Computed values

| Compound | Space group | Case | experiment | Method | Result |
|---|---|---|---|---|---|
| orthorhombic LaRh2Al5 | No. 71 | - | - | r²SCAN | atomic volume 18 Å³/atom |
| monoclinic AlVSiBO6 | No. 5 | - | - | r²SCAN+U | formation energy from the elements -2.8 eV/atom |
| Y6CrGe | Pm | - | - | r²SCAN | magnetization M 0.2 μB per atom |
| triclinic Cu2Ti2O5 | No. 2 | - | - | r²SCAN | formation energy from the elements -2.3 eV/atom |
| orthorhombic CuHgPCl | No. 65 | - | - | r²SCAN+rVV10 | density ρ 5.87 g/cm3; decomposition energy (negative if stable) 95 meV/atom; cohesive energy (E_coh) 2.78 eV/atom; total density of states (TDOS) at E_F 0.18 per eV per atom |
| orthorhombic Ba3Sb2 | No. 62 | - | Ba3Sb2 (phase not stated): formation enthalpy -733 kJ/mol | r²SCAN+rVV10 | formation energy from the elements -1.3 eV/atom |
| orthorhombic Sr2ZnSiS5 | No. 61 | - | - | r²SCAN | atomic volume 23 Å³/atom |
| orthorhombic SnMoN2 | No. 31 | - | - | r²SCAN+rVV10 | atomic volume 14 Å³/atom |
| TiGeSi | Cmcm | - | - | PBEsol+DMFT at 600 K with a fixed double counting | magnetic-ion contribution to the states at the poorer edge of the DMFT gap (0 if there is no gap or a wide band sets it) 0.00 % |
| Mn3Al2Si4 | Cmcm | - | - | r²SCAN | density ρ 4.74 g/cm3; decomposition energy (negative if stable) 27 meV/atom; cohesive energy (E_coh) 4.21 eV/atom; total density of states (TDOS) at E_F 0.24 per eV per atom |
| monoclinic MnFeF5 | No. 14 | - | - | r²SCAN+U | density ρ 3.73 g/cm3; decomposition energy (negative if stable) 17 meV/atom |
| tetragonal CsMo2Br7 | No. 141 | - | - | r²SCAN+U+rVV10 | maximum local moment m_max 2.21 Bohr magnetons; saturation magnetization 0.00 T; energy by which FM order is favored over the best competing order -27 meV per magnetic atom |
| orthorhombic Mn3BC | No. 63 | double counting: fixed, bands: r2scan, kelvin: 600 | - | r²SCAN+DMFT at 600 K with a fixed double counting, paramagnetic | PM-state E_gap (DMFT) 0.0 eV; long-time local moment from DMFT 1.39 Bohr magnetons; DMFT instantaneous local magnetic moment 2.36 Bohr magnetons |
| orthorhombic ordered Li2BaFeAlAs2.5P0.5 | No. 25 | - | - | r²SCAN | K_0 54 GPa |
| trigonal K4SrCr3O12 | No. 147 | start: r²SCAN | - | GW (G₀W₀@r²SCAN) | calculated energy band gap 6.1 eV |
| tetragonal La5Cu4GaAl15 | No. 107 | - | - | r²SCAN | formation energy from the elements -0.5 eV/atom |